## Cs₄Pb₄I₃Cl₉ (space group Pm, monoclinic), (100) biaxial strain, ε = +3%
DFT-r2SCAN results
a: 9.270 Å
b lattice parameter: 4.685 Å
unit-cell edge length c: 17.72 Å
theoretical density: 4.449 g cm⁻³
nearest-neighbor distance averaged over all atoms: 3.037 Å
minimum first-shell distance around Pb: 2.721 Å